Computed values

With r2SCAN+rVV10, we obtain for a ferroelectric Pca2_1 Hf0.5Zr0.5O2(001) film sandwiched between W(110) electrodes under short-circuit conditions (8 cation planes thick, ordered alloy, bcc W strained to fit the film, abrupt single-domain model, polarization counted from cubic fluorite, with 1/6 O added for each outermost cation at its top interface, polarized toward the top interface, at the interface that the polarization points toward) (remark: not checked against measurements) an areal density of contacts from the film's Hf to the electrode's W of 15.1 per nm², a shortest length of contacts from the film's Hf to the electrode's W of 2.85 Å and a mean length of contacts from the film's Hf to the electrode's W of 3.33 Å.